Computed values

## AgCuZnGeTe4 in I-4
SOGGA results
density of states within about 0.2 eV of the Fermi energy: 0.108 states/eV per atom